Zr<sub>2</sub>FeAl<sub>3</sub> (space group #166), point defect Hf<sub>Zr</sub>, substituted fraction x = 1/8
functional: HSE06
remark: doubtful: it includes the strain energy of another functional's geometry
substitutional energy: 0.07 eV

Cu<sub>2</sub>CdSnS<sub>3</sub>Se (space group #8), point defect Bi<sub>Sn</sub>, substituted fraction x = 1/4
functional: OFR2
remark: doubtful: it includes the strain energy of another functional's geometry
substitutional energy: 1.11 eV

Hf<sub>2</sub>CSb (space group #166), point defect Ge<sub>Sb</sub>, substituted fraction x = 1/7
functional: PBEsol
substitutional energy: -0.13 eV

La<sub>2</sub>Ir<sub>2</sub>O<sub>7</sub> (space group #227), point defect N<sub>O</sub> (next to 4 La), substituted fraction x = 1/28
functional: SevenNet-l3i5 (machine-learned potential)
substitutional energy: 4.57 eV